Crystal, Space group, Case, Theory, Remark, Result
trigonal Nb2N (niobium nitride), No. 162, "oxygen at an interstitial site, most stable position, O coordination: 6 Nb + 2 N, O precursor: H2O, by-product: H2", PBEsol on rescaled r2SCAN geometries, not checked against measurements, heat of solution without zero-point correction 0.03 eV; solution energy E_sol with r²SCAN ZPE -0.19 eV
CH3CH(CH3)N* dissociation to CH3CH(CH2)N* + H* on the CoSi2(110) surface exposing both Co and Si, -, -, r2SCAN+rVV10//rev-vdW-DF2, not checked against measurements, "reaction energy relative to isolated adsorbed species, without coadsorbate interactions 0.17 eV"